Computed values

formula & case & theory & remark & result \\
\hline
the gas-phase reaction Ba(allyl)2 → Ba(allyl) + allyl & - & a collision-limit estimate on r2SCAN-D4//PBE0-D3(BJ) & not checked against measurements & log10 of an upper bound on the high-pressure rate constant in s⁻¹ (200 °C) -5.9; log10 of an upper bound on the high-pressure rate constant in s⁻¹ (300 °C) -1.6; log10 of an upper bound on the high-pressure rate constant in s⁻¹ (400 °C) 1.4 \\
gas-phase reaction WMe6 → WMe5 + Me & - & a collision-limit estimate on ωB97M(2)//PBE0-D3(BJ) & not checked against measurements & log10 of an upper bound on the high-pressure rate constant in s⁻¹ (200 °C) 1.7; log10 of an upper bound on the high-pressure rate constant in s⁻¹ (300 °C) 4.8; log10 of an upper bound on the high-pressure rate constant in s⁻¹ (400 °C) 7.0 \\
the gas-phase reaction TeH(OSiMe3) → TeH + OSiMe3 & - & a collision-limit estimate on ωB97M(2)//PBE0-D3(BJ) & not checked against measurements; spin-orbit coupling is treated only roughly & log10 of an upper bound on the high-pressure rate constant in s⁻¹ (200 °C) -11.9; log10 of an upper bound on the high-pressure rate constant in s⁻¹ (300 °C) -6.8; log10 of an upper bound on the high-pressure rate constant in s⁻¹ (400 °C) -3.2 \\
gas-phase reaction CoCp(CO)(py) → CoCp(py) + CO & py: pyridine & a collision-limit estimate on ωB97M-V//PBE0-D3(BJ) & not checked against measurements; a ground state's spin is unsure & log10 of an upper bound on the high-pressure rate constant in s⁻¹ (200 °C) 6.3; log10 of an upper bound on the high-pressure rate constant in s⁻¹ (300 °C) 8.2; log10 of an upper bound on the high-pressure rate constant in s⁻¹ (400 °C) 9.5 \\
the gas-phase reaction Ti(NMe2)3(SMe) → Ti(NMe2)3 + SMe & - & a collision-limit estimate on r2SCAN-D4//PBE0-D3(BJ) & not checked against measurements & log10 of an upper bound on the high-pressure rate constant in s⁻¹ (200 °C) -18.6; log10 of an upper bound on the high-pressure rate constant in s⁻¹ (300 °C) -12.1; log10 of an upper bound on the high-pressure rate constant in s⁻¹ (400 °C) -7.5 \\
gas-phase reaction InCl2(hfac) → InCl2 + hfac & hfac: hexafluoroacetylacetonato & a collision-limit estimate on r2SCAN-D4//PBE0-D3(BJ) & not checked against measurements & log10 of an upper bound on the high-pressure rate constant in s⁻¹ (200 °C) -18.4; log10 of an upper bound on the high-pressure rate constant in s⁻¹ (300 °C) -11.5; log10 of an upper bound on the high-pressure rate constant in s⁻¹ (400 °C) -6.7 \\
the gas-phase reaction GaF → Ga + F & - & a collision-limit estimate on r2SCAN-D4//PBE0-D3(BJ) & not checked against measurements & log10 of an upper bound on the high-pressure rate constant in s⁻¹ (200 °C) -48.9; log10 of an upper bound on the high-pressure rate constant in s⁻¹ (300 °C) -37.7; log10 of an upper bound on the high-pressure rate constant in s⁻¹ (400 °C) -29.8 \\
the gas-phase reaction Hf(MeCp)2Me(OMe) → Hf(MeCp)2(OMe) + Me & - & a collision-limit estimate on ωB97M(2)//PBE0-D3(BJ) & not checked against measurements & log10 of an upper bound on the high-pressure rate constant in s⁻¹ (200 °C) -12.1; log10 of an upper bound on the high-pressure rate constant in s⁻¹ (300 °C) -6.8; log10 of an upper bound on the high-pressure rate constant in s⁻¹ (400 °C) -3.1 \\
the gas-phase reaction IrCp(CO)(PEt3) → IrCp(PEt3) + CO & - & a collision-limit estimate on r2SCAN-D4//PBE0-D3(BJ) & not checked against measurements; a species has a lower, rearranged form & log10 of an upper bound on the high-pressure rate constant in s⁻¹ (200 °C) -16.5; log10 of an upper bound on the high-pressure rate constant in s⁻¹ (300 °C) -10.2; log10 of an upper bound on the high-pressure rate constant in s⁻¹ (400 °C) -5.8 \\
gas-phase reaction GeMe3(NMe2) → GeMe2(NMe2) + Me & - & a collision-limit estimate on r2SCAN-D4//PBE0-D3(BJ) & not checked against measurements & log10 of an upper bound on the high-pressure rate constant in s⁻¹ (200 °C) -13.6; log10 of an upper bound on the high-pressure rate constant in s⁻¹ (300 °C) -8.0; log10 of an upper bound on the high-pressure rate constant in s⁻¹ (400 °C) -4.1 \\
gas-phase reaction HfCl(OiPr)3 → Hf(OiPr)3 + Cl & - & a collision-limit estimate on ωB97M(2)//PBE0-D3(BJ) & not checked against measurements & log10 of an upper bound on the high-pressure rate constant in s⁻¹ (200 °C) -39.8; log10 of an upper bound on the high-pressure rate constant in s⁻¹ (300 °C) -29.8; log10 of an upper bound on the high-pressure rate constant in s⁻¹ (400 °C) -22.7 \\
gas-phase reaction SiCl3(NEt2) → SiCl3 + NEt2 & - & a collision-limit estimate on r2SCAN-D4//PBE0-D3(BJ) & not checked against measurements & log10 of an upper bound on the high-pressure rate constant in s⁻¹ (200 °C) -20.6; log10 of an upper bound on the high-pressure rate constant in s⁻¹ (300 °C) -13.5; log10 of an upper bound on the high-pressure rate constant in s⁻¹ (400 °C) -8.6 \\
gas-phase reaction ZnH(OtBu) → ZnH + OtBu & - & a collision-limit estimate on ωB97M(2)//PBE0-D3(BJ) & not checked against measurements & log10 of an upper bound on the high-pressure rate constant in s⁻¹ (200 °C) -24.4; log10 of an upper bound on the high-pressure rate constant in s⁻¹ (300 °C) -17.0; log10 of an upper bound on the high-pressure rate constant in s⁻¹ (400 °C) -11.8 \\
gas-phase reaction Mg(OtBu)2 → Mg(OtBu) + OtBu & - & a collision-limit estimate on r2SCAN-D4//PBE0-D3(BJ) & not checked against measurements & log10 of an upper bound on the high-pressure rate constant in s⁻¹ (200 °C) -22.3; log10 of an upper bound on the high-pressure rate constant in s⁻¹ (300 °C) -15.1; log10 of an upper bound on the high-pressure rate constant in s⁻¹ (400 °C) -10.0 \\
the gas-phase reaction Ga(OiPr) → Ga + OiPr & - & a collision-limit estimate on ωB97M-V//PBE0-D3(BJ) & not checked against measurements & log10 of an upper bound on the high-pressure rate constant in s⁻¹ (200 °C) -27.7; log10 of an upper bound on the high-pressure rate constant in s⁻¹ (300 °C) -20.0; log10 of an upper bound on the high-pressure rate constant in s⁻¹ (400 °C) -14.6 \\
gas-phase reaction ZnCl → Zn + Cl & - & a collision-limit estimate on r2SCAN-D4//PBE0-D3(BJ) & not checked against measurements & log10 of an upper bound on the high-pressure rate constant in s⁻¹ (200 °C) -11.6; log10 of an upper bound on the high-pressure rate constant in s⁻¹ (300 °C) -7.1; log10 of an upper bound on the high-pressure rate constant in s⁻¹ (400 °C) -3.9 \\
the gas-phase reaction Ti(SiH3)Cl3 → TiCl3 + SiH3 & - & a collision-limit estimate on CCSD(T)//PBE0-D3(BJ) & not checked against measurements & log10 of an upper bound on the high-pressure rate constant in s⁻¹ (200 °C) -1.0; log10 of an upper bound on the high-pressure rate constant in s⁻¹ (300 °C) 2.3; log10 of an upper bound on the high-pressure rate constant in s⁻¹ (400 °C) 4.6 \\
gas-phase reaction AlH2(CF3) → AlH(CF3) + H & - & a collision-limit estimate on ωB97M-V//PBE0-D3(BJ) & not checked against measurements & log10 of an upper bound on the high-pressure rate constant in s⁻¹ (200 °C) -23.1; log10 of an upper bound on the high-pressure rate constant in s⁻¹ (300 °C) -16.2; log10 of an upper bound on the high-pressure rate constant in s⁻¹ (400 °C) -11.4 \\
gas-phase reaction Rh(allyl)(chd) → Rh(allyl) + chd & chd: 1,3-cyclohexadiene & a collision-limit estimate on ωB97M(2)//PBE0-D3(BJ) & not checked against measurements & log10 of an upper bound on the high-pressure rate constant in s⁻¹ (200 °C) -9.7; log10 of an upper bound on the high-pressure rate constant in s⁻¹ (300 °C) -4.6; log10 of an upper bound on the high-pressure rate constant in s⁻¹ (400 °C) -1.0 \\
gas-phase reaction AlEt3(AsH3) → AlEt3 + AsH3 & - & a collision-limit estimate on PBE0-D3(BJ) & not checked against measurements & log10 of an upper bound on the high-pressure rate constant in s⁻¹ (200 °C) 12.6 \\
gas-phase reaction CrF2 → CrF + F & - & a collision-limit estimate on ωB97M(2)//PBE0-D3(BJ) & not checked against measurements & log10 of an upper bound on the high-pressure rate constant in s⁻¹ (200 °C) -39.8; log10 of an upper bound on the high-pressure rate constant in s⁻¹ (300 °C) -30.1; log10 of an upper bound on the high-pressure rate constant in s⁻¹ (400 °C) -23.3 \\
gas-phase reaction TaCl4(OtBu) → TaCl3(OtBu) + Cl & - & a collision-limit estimate on r2SCAN-D4//PBE0-D3(BJ) & not checked against measurements & log10 of an upper bound on the high-pressure rate constant in s⁻¹ (200 °C) -25.0; log10 of an upper bound on the high-pressure rate constant in s⁻¹ (300 °C) -17.6; log10 of an upper bound on the high-pressure rate constant in s⁻¹ (400 °C) -12.4 \\
gas-phase reaction GeCl4(PMe3) → GeCl4 + PMe3 & - & a collision-limit estimate on PBE0-D3(BJ) & not checked against measurements & log10 of an upper bound on the high-pressure rate constant in s⁻¹ (200 °C) 12.9 \\
gas-phase reaction InCl(OH)2 → In(OH)2 + Cl & - & a collision-limit estimate on r2SCAN-D4//PBE0-D3(BJ) & not checked against measurements & log10 of an upper bound on the high-pressure rate constant in s⁻¹ (200 °C) -23.0; log10 of an upper bound on the high-pressure rate constant in s⁻¹ (300 °C) -16.0; log10 of an upper bound on the high-pressure rate constant in s⁻¹ (400 °C) -11.2 \\
gas-phase reaction BiMe2(SiMe3) → BiMe2 + SiMe3 & - & a collision-limit estimate on r2SCAN-D4//PBE0-D3(BJ) & not checked against measurements & log10 of an upper bound on the high-pressure rate constant in s⁻¹ (200 °C) -4.3; log10 of an upper bound on the high-pressure rate constant in s⁻¹ (300 °C) -0.3; log10 of an upper bound on the high-pressure rate constant in s⁻¹ (400 °C) 2.5 \\
the gas-phase reaction SiF3(OEt) → SiF2(OEt) + F & - & a collision-limit estimate on ωB97M(2)//PBE0-D3(BJ) & not checked against measurements & log10 of an upper bound on the high-pressure rate constant in s⁻¹ (200 °C) -56.9; log10 of an upper bound on the high-pressure rate constant in s⁻¹ (300 °C) -43.8; log10 of an upper bound on the high-pressure rate constant in s⁻¹ (400 °C) -34.6 \\
the gas-phase reaction BFCl2 → BCl2 + F & - & a collision-limit estimate on PBE0-D3(BJ) & not checked against measurements & log10 of an upper bound on the high-pressure rate constant in s⁻¹ (200 °C) -56.6; log10 of an upper bound on the high-pressure rate constant in s⁻¹ (300 °C) -43.7; log10 of an upper bound on the high-pressure rate constant in s⁻¹ (400 °C) -34.7 \\
gas-phase reaction Zr(OMe)4(NH2Me) → Zr(OMe)4 + MeNH2 & - & a collision-limit estimate on ωB97M(2)//PBE0-D3(BJ) & not checked against measurements & log10 of an upper bound on the high-pressure rate constant in s⁻¹ (200 °C) 10.2; log10 of an upper bound on the high-pressure rate constant in s⁻¹ (300 °C) 11.4; log10 of an upper bound on the high-pressure rate constant in s⁻¹ (400 °C) 12.2 \\
gas-phase reaction RuF3 → RuF2 + F & - & a collision-limit estimate on ωB97M-V//PBE0-D3(BJ) & not checked against measurements; spin-orbit coupling is treated only roughly & log10 of an upper bound on the high-pressure rate constant in s⁻¹ (200 °C) -19.0; log10 of an upper bound on the high-pressure rate constant in s⁻¹ (300 °C) -13.0; log10 of an upper bound on the high-pressure rate constant in s⁻¹ (400 °C) -8.7 \\
gas-phase reaction ZrCp2(OEt)2 → ZrCp2(OEt) + OEt & - & a collision-limit estimate on ωB97M(2)//PBE0-D3(BJ) & not checked against measurements & log10 of an upper bound on the high-pressure rate constant in s⁻¹ (200 °C) -23.0; log10 of an upper bound on the high-pressure rate constant in s⁻¹ (300 °C) -15.3; log10 of an upper bound on the high-pressure rate constant in s⁻¹ (400 °C) -9.9 \\
gas-phase reaction GeMe3(NHtBu) → GeMe3 + NHtBu & - & a collision-limit estimate on ωB97M-V//PBE0-D3(BJ) & not checked against measurements & log10 of an upper bound on the high-pressure rate constant in s⁻¹ (200 °C) -17.9; log10 of an upper bound on the high-pressure rate constant in s⁻¹ (300 °C) -11.3; log10 of an upper bound on the high-pressure rate constant in s⁻¹ (400 °C) -6.7 \\
gas-phase reaction Ca(C5Me5)2 → Ca(C5Me5) + C5Me5 & - & a collision-limit estimate on r2SCAN-D4//PBE0-D3(BJ) & not checked against measurements & log10 of an upper bound on the high-pressure rate constant in s⁻¹ (200 °C) -15.1; log10 of an upper bound on the high-pressure rate constant in s⁻¹ (300 °C) -8.8; log10 of an upper bound on the high-pressure rate constant in s⁻¹ (400 °C) -4.3 \\